Simulation summary

DD-PBE0 on HSE06 geometries run on wurtzite GaN [P63mc], As on N's site next to Mn on Ga's site, charge +1, spin 3/2, about Cs symmetry, nucleus: Ga with 4 N at 1.93 to 1.95 Å, 3.29 Å from the atom with the most spin, mean of 2 alike (remark: the sign means little, as η is near 1) finished: nuclear quadrupole coupling constant (NQCC) of gallium-69 = 6.28 MHz
r²SCAN on HSE06 geometries run on β-gallia [No. 12], pair made of In substituting for Ga and Ca substituting for Ga, charge 0, spin 1/2, on the Ga site with 6 O at a mean 2.00 Å and the Ga site with 6 O at a mean 2.00 Å, about C1 symmetry, nucleus: Ga with 6 O at 1.93 to 2.06 Å, 2.06 Å from the atom with the most spin finished: nuclear quadrupole coupling constant (NQCC) of gallium-69 = 13.8 MHz, Voronoi spin population of the atom = -0.006 electrons
DD-PBE0 on HSE06 geometries run on monoclinic zirconium oxide [No. 14], pair made of Ga substituting for Zr and Cl substituting for O, charge -1, spin 1/2, on the O site with 3 Zr at a mean 2.09 Å, about C1 symmetry, nucleus: Ga with 5 O at 1.90 to 2.11 Å and 1 Cl at 2.34 Å, part of the defect, 4.63 Å from the atom with the most spin (remark: this charge is never the stable one; the sign means little, as η is near 1) finished: nuclear quadrupole coupling constant (NQCC) of gallium-69 = -14.4 MHz